Computed values

Co on In's site in InAl3Sb4 [P-43m] was studied in r2SCAN+rVV10 with HSE06 band edges, where its number of unpaired spins in charge state 0 equals 2, its number of unpaired spins in charge state -1 equals 3 and its number of unpaired spins in charge state -2 equals 2.
Within r2SCAN meta-GGA, the (101) surface of TlZnPO4 [P21] (ending in O over Tl2O) is found to have a calculated surface bandgap E$_g$ of 3.99 eV.